Calculated properties

K, (111) surface slab, about 12 Å thick | DFT (LDA) | work function Φ 2.36 eV
WSeTe, neutral Se on the Te site (Se(Te)) in a sheet, 36-atom cell | DFT-HSE06 (remark: doubtful) | ionization potential 5.23 eV
trigonal Cd2HgSTe2 [P3m1], Bi replacing Te (Bi(Te)) (next to 1 Cd and 3 Hg), 1 in 8 | DFT (LDA) (remark: doubtful) | M_tot per cell 0.002 Bohr magnetons | largest on-site spin moment 0.000 Bohr magnetons
orthorhombic iron nickel boride FeNiB2 [Pmn2_1], (010) surface, 5.1 Å film | DFT (LDA) (remark: doubtful) | density of states within about 0.2 eV of the Fermi energy 0.764 states/eV per atom
trigonal cesium palladium platinum carbide Cs4PdPtC4 [P-3m1], Cu replacing Pd (Cu(Pd)), 1 in 4 | optB88-vdW | computed largest Eg near the Fermi energy 1.272 eV | computed energy separation between the highest filled and lowest empty states 0.000 eV
hexagonal intermetallic La2Ni8AlGa [P-6m2] | DFT-PBE | density of states within about 0.4 eV of the Fermi energy 0.688 states/eV per atom
chalcopyrite CaGeN2, (110) surface, 3.8 Å film | HSE06@PBE | computed E_gap 2.69 eV
orthorhombic titanium selenide TiSe [Pnma], (001) surface, 15.7 Å film | DFT (LDA) | density of states within about 0.2 eV of the Fermi energy 0.937 states/eV per atom
ullmannite NiSbS, Cu replacing Ni (Cu(Ni)), 1 in 8 | DFT-PBE | a-axis lattice constant 5.983 Å | average bond length at the dopant site (6 nearest neighbors) 2.553 Å | per-atom volume change ΔV/V0 1.325 %
rhombohedral tantalum niobium carbide Ta4NbC5 [R-3m], Hf replacing Ta (Hf(Ta)) (site 2 of 2), 25% Hf | DFT (LDA) | a-axis lattice constant 3.144 Å | unit-cell parameter c 38.50 Å | average bond length at the dopant site (6 nearest neighbors) 2.264 Å | per-atom volume change ΔV/V0 2.047 %
L10 CuAu, (110) surface, 12.0 Å film | DFT-PBE (remark: doubtful: it includes the strain energy of another functional's geometry) | surface energy 1.31 J/m2
tetragonal lithium iron oxide LiFeO2 [I4_1/amd], (001) surface, 8.1 Å film | DFT-PBEsol | average nearest-neighbour interatomic distance 1.980 Å | slab thickness between the outermost nuclei 6.374 Å | shortest interatomic contact 1.959 Å
orthorhombic calcium gold nitride Ca2AuN [Cmcm] | PET-OMAD-S (machine-learned potential) | bulk elastic modulus 62 GPa
orthorhombic hafnium zirconium titanium nitride HfZrTiN3 [Imm2], neutral Zr-site vacancy (V(Zr)), 30-atom cell, from the pure elements | PET-OMAD-S (machine-learned potential) | formation enthalpy 3.09 eV
tetragonal intermetallic RuAl2 [I4/mmm], Cu replacing Ru (Cu(Ru)), 1 in 9 | DFT-PBE | a-axis lattice constant 3.165 Å | unit-cell parameter c 8.420 Å | average bond length at the dopant site (14 nearest neighbors) 2.811 Å | per-atom volume change ΔV/V0 0.287 %
orthorhombic Li2GeO3 [Cmc2_1] | PBE+D3 (remark: doubtful: it includes the strain energy of another functional's geometry) | ΔHf -2.00 eV/atom
WGeSi [I4mm] | PET-OMat-S (machine-learned potential) | second-order elastic constant C44 142.5 GPa
InGa3Al2As2Sb4 [C2] | DFT-PBEsol (remark: doubtful: the cell and its end members may not have kept one structure) | enthalpy of mixing ΔH_mix from the F222 end members In2AlAsSb2 and Ga2AlAsSb2 3.931 meV/atom
NiCu5 [C2/m], (010) surface, 3.8 Å film | DFT-PBEsol | work function Φ 4.71 eV
monoclinic Sc2GeSiO7 [Cm] | SevenNet-0+D3(BJ) (machine-learned potential) | bulk elastic modulus 140 GPa
trigonal Ge4Si3C [P3m1], (11-20) surface, 9.5 Å film | PW91 | computed lowest direct band-gap energy E_dir 0.292 eV
orthorhombic Ga2MgGeN4 [Pmm2], neutral Ga on the Mg site (Ga(Mg)), 32-atom cell, from the pure elements | MACE-MPA-0 (machine-learned potential) | formation enthalpy 1.01 eV
MoSi2-type CuHf2, (110) surface, 8.8 Å film | DFT-PBE | density of states within about 0.2 eV of the Fermi energy 1.135 states/eV per atom
orthorhombic intermetallic CaPtGa [Pnma], (010) surface, 8.8 Å film | r2SCAN+rVV10+SOC (remark: doubtful: it includes the strain energy of another functional's geometry) | surface energy 1.26 J/m2